First-principles data

AcTaO<sub>4</sub>(0 1 2) surface (space group P2<sub>1</sub>/c, #14)
functional: r²SCAN
specific surface energy: 0.95 J/m²

KBa2VO5 (space group I4/mcm), (112) surface
functional: r²SCAN
specific surface energy: 0.57 J/m²

CaGaAlO<sub>4</sub>(0 0 1) surface (space group Imma, #74)
functional: r²SCAN
specific surface energy: 0.73 J/m²

ZrV17B36 (space group P6/mmm), (10-10) surface
functional: r²SCAN
specific surface energy: 3.14 J/m²

HfRuIrIn(1 0 0) surface (space group P4<sub>2</sub>/mmc, #131)
functional: r²SCAN
specific surface energy: 2.14 J/m²

Zr<sub>5</sub>In<sub>7</sub>Ga<sub>5</sub>Sn<sub>3</sub>(1 5 1) surface (space group Cccm, #66)
functional: r²SCAN
specific surface energy: 1.00 J/m²

MgInAlS<sub>4</sub>(0 0 1) surface (space group P4<sub>1</sub>22, #91)
functional: r²SCAN+rVV10
specific surface energy: 0.70 J/m²

TaNbCu2Al2(013) surface (space group #38)
functional: r²SCAN
specific surface energy: 2.31 J/m²

CaMgAlPN<sub>4</sub>(0 1 0) surface (space group Pc, #7)
functional: r²SCAN
specific surface energy: 1.30 J/m²

Mg<sub>5</sub>InBi<sub>4</sub>(01-14) surface (space group P-3m1, #164)
functional: r²SCAN+rVV10
specific surface energy: 0.49 J/m²

Ta4BeSi3As4 (space group Pm), (10-2) surface
functional: r²SCAN
specific surface energy: 1.72 J/m²

AuReN<sub>2</sub>(10-11) surface (space group P6<sub>3</sub>/mmc, #194)
functional: r²SCAN
specific surface energy: 2.20 J/m²

tetragonal thallium monofluoride(0 0 1) surface (space group P4/nmm, #129)
functional: r²SCAN
specific surface energy: 0.05 J/m²

CaLaGe<sub>3</sub>(1 3 4) surface (space group Fddd, #70)
functional: r²SCAN
specific surface energy: 0.74 J/m²

WMo<sub>2</sub>Al<sub>8</sub>(1 1 2) surface (space group C2/m, #12)
functional: r²SCAN
specific surface energy: 1.94 J/m²

Li2BaGeTe4 (space group I-42m), (110) surface
functional: r²SCAN+rVV10
specific surface energy: 0.44 J/m²

NaCa<sub>3</sub>AlAs<sub>2</sub>Se<sub>2</sub>(0 0 1) surface (space group P2<sub>1</sub>/c, #14)
functional: r²SCAN+rVV10
specific surface energy: 0.54 J/m²

Ag<sub>3</sub>Al<sub>2</sub>C(10-10) surface (space group P6<sub>3</sub>/mmc, #194)
functional: r²SCAN
specific surface energy: 1.01 J/m²

NaLiF<sub>2</sub>(2 1 1) surface (space group P4/mmm, #123)
functional: r²SCAN
remark: perhaps lowered by a distortion
specific surface energy: 0.42 J/m²

La<sub>3</sub>CBi(0 1 1) surface (space group Pnma, #62)
functional: r²SCAN
specific surface energy: 0.72 J/m²

Sc<sub>3</sub>AsS<sub>3</sub>(1 1 0) surface (space group I4<sub>1</sub>32, #214)
functional: r²SCAN
specific surface energy: 0.78 J/m²

Ba8Sn3Sb4O24 (space group Cmmm), (100) surface
functional: r²SCAN
remark: may be polar
specific surface energy: 1.22 J/m²

MgAgAs-type LuPtSb(2 1 0) surface
functional: r²SCAN
specific surface energy: 1.40 J/m²

TiRe (space group Pm-3m), (310) surface
functional: r²SCAN
specific surface energy: 3.03 J/m²

Cu5InSi2Se8 (space group C2), (13-1) surface
functional: r²SCAN
remark: may be polar
specific surface energy: 0.37 J/m²

LaBiO<sub>2</sub>I<sub>2</sub>(1 1 3) surface (space group P4mm, #99)
functional: r²SCAN+D4
specific surface energy: 0.49 J/m²

Ta<sub>9</sub>Nb<sub>7</sub>C<sub>12</sub>N<sub>6</sub>(2-1-14) surface (space group P-31m, #162)
functional: r²SCAN
specific surface energy: 1.47 J/m²

Sc2Ti2O7 (space group Fd-3m), (110) surface
functional: r²SCAN
remark: perhaps lowered by a distortion
specific surface energy: 1.01 J/m²

LiCa2IBr2ClF (space group P21/m), (101) surface, another cut
functional: r²SCAN+rVV10
specific surface energy: 0.24 J/m²

ScAl2AsTe3 (space group P3m1), (0001) surface
functional: r²SCAN+rVV10
remark: may be polar
specific surface energy: 0.23 J/m²

CrSn<sub>6</sub>Ge<sub>6</sub>Te<sub>13</sub>(1 1 -1) surface (space group P1, #1)
functional: GGA-PBEsol
specific surface energy: 0.39 J/m²

LaIrC<sub>2</sub>(1 1 3) surface (space group P4<sub>1</sub>, #76)
functional: r²SCAN
specific surface energy: 1.37 J/m²